DFT results

compound & symmetry & case & experiment & functional & remark & result \\
\hline
1T-ZrS$_2$ & - & absolute temperature 300 K & thermal conductivity 2.22 W/(m K) & r2SCAN+rVV10 & - & a-axis phonon thermal conductivity κ$_{ph}$ 17 W/(m K); lattice thermal conductivity along [010] 17 W/(m K); phonon thermal conductivity parallel to c 3.4 W/(m K) \\
triclinic CuWO$_4$ & P-1, no. 2 & absolute temperature 300 K & - & r²SCAN & - & a-axis phonon thermal conductivity κ$_{ph}$ 6.0 W/(m K); lattice thermal conductivity along [010] 9.3 W/(m K); phonon thermal conductivity parallel to c 5.2 W/(m K) \\
FeAs$_3$O$_9$ & Cc, no. 9 & absolute temperature 600 K & - & r2SCAN+U & - & κ$_{ph}$ 1.4 W/(m K); lattice thermal conductivity κ$_l$ in the absence of isotopic disorder 1.4 W/(m K); κ$_{ph}$ with boundary scattering for 100 nm grains 1.3 W/(m K); thermal diffusivity due to phonons 0.51 mm²/s; volumetric heat capacity at constant volume 2.70 MJ/(m³ K); anharmonic phonon linewidth as a percentage of phonon frequency (weighted by heat capacity) 6.6 \\
BaNi$_2$Sn$_2$O$_7$ & I4/mmm, no. 139 & absolute temperature 600 K & - & r2SCAN+U & - & a-axis phonon thermal conductivity κ$_{ph}$ 3.6 W/(m K); lattice thermal conductivity along [010] 3.6 W/(m K); phonon thermal conductivity parallel to c 2.3 W/(m K) \\
CoGaV$_3$Se$_8$ & R3m, no. 160 & absolute temperature 600 K & - & r²SCAN & - & a-axis phonon thermal conductivity κ$_{ph}$ 3.0 W/(m K); lattice thermal conductivity along [010] 3.0 W/(m K); phonon thermal conductivity parallel to c 2.1 W/(m K) \\
Ba$_5$Zn$_2$(BO$_3$)$_4$F$_2$ & C2/c, no. 15 & absolute temperature 300 K & - & r²SCAN & - & a-axis phonon thermal conductivity κ$_{ph}$ 1.3 W/(m K); lattice thermal conductivity along [010] 1.0 W/(m K); phonon thermal conductivity parallel to c 0.95 W/(m K) \\
NiTi$_2$O$_5$ & Cmcm, no. 63 & absolute temperature 600 K & - & r2SCAN+U & - & a-axis phonon thermal conductivity κ$_{ph}$ 5.0 W/(m K); lattice thermal conductivity along [010] 4.5 W/(m K); phonon thermal conductivity parallel to c 4.4 W/(m K) \\
D022 VAl$_3$ & I4/mmm, no. 139 & absolute temperature 300 K & - & r²SCAN & metallic, and in good metals electrons carry most of the heat; the lattice part leaves out scattering by electrons, so may be too high & κ$_{ph}$ 43 W/(m K); lattice thermal conductivity κ$_l$ in the absence of isotopic disorder 43 W/(m K); κ$_{ph}$ with boundary scattering for 100 nm grains 29 W/(m K); thermal diffusivity due to phonons 18 mm²/s; volumetric heat capacity at constant volume 2.45 MJ/(m³ K); anharmonic phonon linewidth as a percentage of phonon frequency (weighted by heat capacity) 0.35 \\
defect chalcopyrite CdGa2Te4 & I-4 & at 600 K & - & r2SCAN+rVV10 & - & a-axis phonon thermal conductivity κ$_{ph}$ 1.6 W/(m K); lattice thermal conductivity along [010] 1.6 W/(m K); phonon thermal conductivity parallel to c 1.8 W/(m K) \\
CaPtF$_6$ & R-3, no. 148 & absolute temperature 300 K & - & r²SCAN & - & κ$_{ph}$ 1.8 W/(m K); lattice thermal conductivity κ$_l$ in the absence of isotopic disorder 1.8 W/(m K); κ$_{ph}$ with boundary scattering for 100 nm grains 1.7 W/(m K); thermal diffusivity due to phonons 0.78 mm²/s; volumetric heat capacity at constant volume 2.34 MJ/(m³ K); anharmonic phonon linewidth as a percentage of phonon frequency (weighted by heat capacity) 6.2 \\
CsCd$_4$As$_3$ & P4/mmm, no. 123 & absolute temperature 300 K & - & r2SCAN+rVV10 & - & a-axis phonon thermal conductivity κ$_{ph}$ 1.4 W/(m K); lattice thermal conductivity along [010] 1.4 W/(m K); phonon thermal conductivity parallel to c 0.54 W/(m K) \\
Ba2Pt3O8 & R-3m & at 300 K & - & r²SCAN & - & κ$_{ph}$ 12 W/(m K); lattice thermal conductivity κ$_l$ in the absence of isotopic disorder 12 W/(m K); κ$_{ph}$ with boundary scattering for 100 nm grains 7.2 W/(m K); thermal diffusivity due to phonons 5.9 mm²/s; volumetric heat capacity at constant volume 2.05 MJ/(m³ K); anharmonic phonon linewidth as a percentage of phonon frequency (weighted by heat capacity) 0.96 \\
CoGe & Pnma, no. 62 & absolute temperature 600 K & - & r²SCAN & - & a-axis phonon thermal conductivity κ$_{ph}$ 9.6 W/(m K); lattice thermal conductivity along [010] 6.9 W/(m K); phonon thermal conductivity parallel to c 6.9 W/(m K) \\
BaO & P63/mmc & at 300 K & BaO (Fm-3m): thermal conductivity 3 W/(m K) (ceramic, 298 K) & r²SCAN & - & κ$_{ph}$ 2.5 W/(m K); lattice thermal conductivity κ$_l$ in the absence of isotopic disorder 2.5 W/(m K); κ$_{ph}$ with boundary scattering for 100 nm grains 2.3 W/(m K); thermal diffusivity due to phonons 1.4 mm²/s; volumetric heat capacity at constant volume 1.85 MJ/(m³ K); anharmonic phonon linewidth as a percentage of phonon frequency (weighted by heat capacity) 7.0 \\
h-MnInO$_3$ & P6$_3$cm, no. 185 & absolute temperature 600 K & - & r2SCAN+U & - & a-axis phonon thermal conductivity κ$_{ph}$ 2.7 W/(m K); lattice thermal conductivity along [010] 2.7 W/(m K); phonon thermal conductivity parallel to c 3.6 W/(m K) \\
CuMg2AlSe4 & I-42m & at 600 K & - & r²SCAN & - & κ$_{ph}$ 2.4 W/(m K); lattice thermal conductivity κ$_l$ in the absence of isotopic disorder 2.5 W/(m K); κ$_{ph}$ with boundary scattering for 100 nm grains 1.6 W/(m K); thermal diffusivity due to phonons 1.4 mm²/s; volumetric heat capacity at constant volume 1.70 MJ/(m³ K); anharmonic phonon linewidth as a percentage of phonon frequency (weighted by heat capacity) 4.8 \\